Simulation summary

Task: estimate the DFT-r2SCAN result for an iron-on-nickel substitution (next to 6 Al, 2 Cu and 6 Ni) in orthorhombic Al5CuNi6 (Immm) (dopant: Fe, 16.7%).
Answer: D(E) averaged from about 0.4 eV below to about 0.4 eV above E_F 0.503 states/eV per atom and spin polarization near the Fermi level -8.04 %

Task: estimate the EV93 result for monoclinic Pt3CoW2Ti2Si8 (C2/m).
Answer: D(E) averaged from about 0.4 eV below to about 0.4 eV above E_F 0.458 states/eV per atom

Task: estimate the DFT-HSE06 result for the (100) surface of orthorhombic In3B2PAs4 (Imm2) (thickness t = 5.7 Å).
Answer: D(E) averaged from about 0.2 eV below to about 0.2 eV above E_F 0.096 states/eV per atom

Q: What does DFT (LDA) give for the (010) surface of orthorhombic iron tetraboride (thickness t = 7.9 Å) (remark: doubtful: it includes the strain energy of another functional's geometry)?
A: The surface energy σ is 4.21 J/m^2.